DFT results

PBEsol on r2SCAN geometries predicts that Mg in an interstitial position (Mgᵢ) in Ta₅N₆ (P6₃/mcm, hexagonal) (remark: not checked against measurements) has a solution energy of Mg relative to bulk Mg of -0.26 eV.
r2SCAN+rVV10 on r2SCAN geometries gives an extra Ir atom in hydrogenated amorphous silicon carbonitride (SiCN:H) with 21% H (charge +2, Fermi level at mid-gap, mean over cells' lowest sites) (remark: not checked against measurements; the glass is a bond-switching model; the guest binds to a flaw of the glass in some cells; the glass settled further in some cells; an electronic state is unsure) a solution energy referenced to bulk Ir of 1.74 eV and a solution energy relative to a free Ir atom of -5.84 eV.